Compound; Symmetry; Case; Theory; Computed band gap [eV]
ordered Mg0.25Cd0.75Te(010) surface; Cm; 4.6 Å film; HSE06; 3.20
ordered Ba0.25Ca0.75O; Pm-3m; -; HSE06; 3.83
Sn2ZnO3; Pmn21; -; HSE12; 1.89
SrIrGe3(100) surface; I4mm; 13.3 Å film; HSE06; 0.00
In3GaN4; R-3m; -; HSE06; 1.31
ordered SrZr0.5Ti0.5O3; I4/m; -; PBEsol; 2.67
Ca4La; R-3m; -; vdW-DF3-opt2; 0.00
Fr2ScAgCl6; Fm-3m; -; PBEsol; 3.19
Cu2HgGeSSe3; Cm; -; LC-ωPBE; 5.17
Mg3Ga2Al(010) surface; Ibam; 14.2 Å film; HSE06; 0.00
Fe4Pd4Ni5; -; (100) film, about 9 Å thick (on the ordered crystal's own axes), with Pt for the outermost Fe; HSE06; 0.00
AgCd2AlSe4; I-42m; -; HISS; 2.23